Computed values

formula & space group & functional & theoretical bandgap energy [eV] & lab value \\
\hline
tetragonal Ba2Hf2N3F3 & P-4m2, no. 115 & GW (G₀W₀@PBE) & 3.42 & - \\
GaAlNP & R3m & mBJ & 0.00 & - \\
monoclinic ordered CaCd0.5Zn0.5O2 & Pm, no. 6 & DFT (LDA) & 1.36 & - \\
cubic Ce3Sn & Pm-3m, no. 221 & DFT-PBE & 0.00 & band gap 0 eV (Cu3Au type, a metal, no gap) \\